{"formula": "Ge2SeS", "sg": "Pmn21", "case": "gap: HSE06, wavelength: 589, thickness: 500", "xc": "r2SCAN+rVV10 with independent particles and HSE06's gap", "electronic permittivity by independent particles": 11.43}
{"formula": "beta-bismuth monoiodide", "case": "gap: HSE06, wavelength: 589, thickness: 500", "xc": "r2SCAN+D4 with independent particles and HSE06's gap", "electronic permittivity by independent particles": 9.24}
{"formula": "Cs2Rb2BiH", "sg": "Cmc21", "case": "gap: HSE06, wavelength: 589, thickness: 500", "xc": "r2SCAN+rVV10 with independent particles and HSE06's gap", "electronic permittivity by independent particles": 6.44}
{"formula": "Li3AuS2", "sg": "P42/mcm", "case": "gap: HSE06, wavelength: 1550, thickness: 500", "xc": "r2SCAN with independent particles and HSE06's gap", "electronic permittivity by independent particles": 5.06}
{"formula": "LuYO3", "sg": "Cm", "case": "gap: HSE06, wavelength: 589, thickness: 500", "xc": "r2SCAN with independent particles and HSE06's gap", "electronic permittivity by independent particles": 3.85}
{"formula": "LuYTaVO8", "sg": "I-4", "case": "gap: HSE06, wavelength: 589, thickness: 500", "xc": "r2SCAN with independent particles and HSE06's gap", "electronic permittivity by independent particles": 4.45}
{"formula": "Cs3MgBr5", "sg": "I4/mcm", "case": "gap: HSE06, wavelength: 589, thickness: 500", "xc": "r2SCAN+rVV10 with independent particles and HSE06's gap", "electronic permittivity by independent particles": 2.86}
{"formula": "Fe3VO6", "sg": "R3", "case": "gap: HSE06, wavelength: 589, thickness: 500", "xc": "r2SCAN+U with independent particles and HSE06's gap", "electronic permittivity by independent particles": 5.96}